First-principles data

Task: estimate the rSCAN result for SnGe4Pb (P3m1).
Answer: calculated band gap 0.00 eV